Computed values

Calculations on the complex formed by F substituting for O and Al substituting for Si in α-quartz SiO2 (charge +1, spin 1/2, about C1 symmetry, nucleus: Al with 3 O at 1.65 to 1.72 Å and 1 F at 1.81 Å, part of the defect, 1.72 Å from the atom with the most spin) with DD-PBE0 on HSE06 geometries (remark: HSE06, which gave the structure, may spread the hole too far; the isotropic part lacks core polarization) yield an a_iso(²⁷Al) of -48.7 MHz and a ²⁷Al dipolar hyperfine coupling b (A_∥ = a_iso + 2b) of 1.35 MHz. Calculations on Mo(CH3C(CH2)(CH3)N)((CH3)3CN)(N(CH3)2)2 adsorbed on Si-terminated tetragonal MoSi2(112) with optB88-vdW//rev-vdW-DF2 (remark: the same calculation in rev-vdW-DF2 missed its lab check) yield a reaction energy to form it from solid molybdenum and gaseous CH4, NH3 and H2 of 6.99 eV. Calculations on SiI adsorbed on Si-terminated NiSi2(111) with rev-vdW-DF2 yield a net adsorbate charge (Bader partitioning of the electron density) of -0.05 e, an adsorption-induced work function change at a coverage of one adsorbate per 1.15 nm² of -0.07 eV and a highest harmonic wavenumber of the adsorbate of 272 cm^-1. Calculations on the reaction of SiF4 with SiH4 to form SiH3SiF3 and HF in the gas phase with transition-state theory with Eckart tunneling on ωB97M-V//ωB97X-D3(BJ) (remark: not checked against measurements) yield a decadic logarithm of the reaction rate constant in cm³ per molecule per second at 100 °C in the high-pressure limit of -53.1, a decadic logarithm of the reaction rate constant in cm³ per molecule per second at 200 °C in the high-pressure limit of -44.5, a decadic logarithm of the reaction rate constant in cm³ per molecule per second at 300 °C in the high-pressure limit of -38.8 and a decadic logarithm of the reaction rate constant in cm³ per molecule per second at 400 °C in the high-pressure limit of -34.7. Calculations on an ordered monolayer of the aminosilane C16H21NSi (O-H* + R-SiMe2(NMe2) → O-SiMe2R* + HNMe2, R = biphenyl-4-yl) on hydroxylated α-Al2O3(0001), with 15.3 bridging OH per nm² (3.41 molecules per nm², 2 per cell) with optB88-vdW on rev-vdW-DF2 geometries (remark: this kind of calculation missed its lab check; such changes were mostly too negative; includes a rearrangement of the surface) yield a coating-induced work function change Δφ from the vacuum level shift under flat-band conditions of 0.71 eV. Calculations on the gas-phase reaction SiH2Cl2 → SiHCl2 + H with ωB97M(2)//PBE0-D3(BJ) (remark: not checked against measurements) yield an enthalpy change for the reaction at 298 K of 386.2 kJ mol⁻¹. With scalar-relativistic CCSD(T), we obtain for the boron–xenon neutral-atom pair in isolation (lowest-energy state found, zero impact parameter, as a function of c.m. collision energy) (remark: not checked against measurements) a distance of closest approach at 3000 eV of 0.2593 angstrom. With r²SCAN+rVV10, we obtain for polar o-HfO2 co-doped on the cation sublattice with Si (3.12%) and Ti (3.12%) (cell and ions relaxed to zero stress, single Hf30SiTiO64 SQS cell) an effective coordination number (ECN) of O of 3.2 and an average bond length l_av of O of 2.098 angstrom. Calculations on an M-phase (P21/c) Hf0.5Zr0.5O2 (-101) film with 4 layers of metal ions and vacuum on both sides (Hf and Zr alternating from plane to plane, clean and uncapped) with HSE06 on r²SCAN+rVV10 geometries (remark: not checked against measurements; the film left that phase as it relaxed, and what it became depends on the search) yield a slab energy in excess of the bulk crystal divided by the total area of both surfaces of 1.317 J/m², an energy above the bulk monoclinic (P21/c) polymorph of 719.9 meV per cation and an absolute vacuum-level difference between the two surfaces of 0.00 eV. With DFT-r2SCAN, we obtain for Si3Ge (space group P-4m2) with 12.5% of the Ge atoms replaced by Sb (1.5×10²¹ cm⁻³) (ordered alloy host at its undoped r2SCAN lattice constants, with a periodic neutral impurity array) (remark: not checked against measurements) a spin-orbit correction to the Fermi energy measured from the conduction band minimum of the undoped host with rigid bands at the same electron density of 0.000 eV. Calculations on the reaction CH3CH2NHCH3* → CH3NHCH2CH2* + H* on Ni(111) with optB88-vdW//rev-vdW-DF2 (remark: not checked against measurements) yield a ΔE of reaction with adsorbates at infinite separation of 0.13 eV. With r²SCAN with HSE06 band edges, we obtain for the Ti interstitial in B1 MgO (optimal growth conditions for doping, Ti at -0.07 eV on a chemical-potential scale where the pure element is 0) (remark: a lower state may be missing; not checked against measurements) a formation energy at the VBM for charge state +2 of 1.46 eV, a formation energy at the VBM for charge state +1 of 6.36 eV and a formation energy at the VBM for charge state 0 of 12.71 eV. With r²SCAN on r²SCAN+rVV10 geometries, we obtain for a substrate-free ZrO2 film 6 cation layers thick, cut parallel to the (001) plane of the tetragonal P42/nmc crystal (hkl in the 3.6 × 3.6 × 5.2 Å cell setting, O → 2 Cl substitution at a coverage of 1 per 26 Å² on each surface) (remark: not checked against measurements; it may have no barrier to the lower form; only metastable) a surface energy γ (mean of both faces, relative to the crystal and free HCl and H2O at 0 K) of 1.3 J/m², an energy with respect to the bulk monoclinic (P21/c) phase and isolated HCl and H2O molecules at 0 K of 416.9 meV per cation, a formation energy of the Cl-substituted slab from the clean slab and HCl with loss of H2O, per O replaced by 2 Cl (negative if favourable) of -0.210 eV and an absolute vacuum-level difference between the two surfaces of 0.00 eV. Calculations on tricarbonyl(trimethylenemethane)ruthenium adsorbed on a full inhibitor layer of (dimethylamino)trimethylsilane (bound by SiMe3(NMe2) + H* → SiC3H9* + C2H7N; 3.4 per nm²), less one molecule per cell, on a-TiO2 with a surface OH coverage of 4.1 per nm² (supercell area of 1.46 nm²) with r²SCAN+rVV10 (remark: one patch of a glass that a learned potential made) yield a shortest Ru–H distance between the molecule and the surface (Ru in the molecule, H in the surface) of 2.89 angstrom, a z(Ru, precursor) − z(top heavy atom, undisturbed layer) of 0.5 angstrom and a net Bader charge of the adsorbed molecule of 0.01 e. With TASK on r²SCAN geometries, we obtain for heavily doped InGaZnO4 (R3m) in which 3.1×10²¹ hafnium atoms per cm³ replace 25% of the zinc atoms (Ga and Zn on separate crystal planes, periodically arranged neutral dopants, cell fixed to the undoped r2SCAN one, spin-orbit interaction omitted) (remark: not checked against measurements) a Fermi level position above the conduction band edge of the undoped host in the rigid-band approximation (RBA) at the same electron count of 2.621 eV and a DOS(E_F) of the pristine host under equivalent rigid-band electron doping of 5.4e+21 per eV per cm³. With DFT-r2SCAN, we obtain for diffusion of O along the (10-13)[1-210] symmetric tilt GB in hcp Ru (remark: this method missed its lab check) an energy of the segregated solute minus that at its most stable site in bulk Ru of -1.08 eV.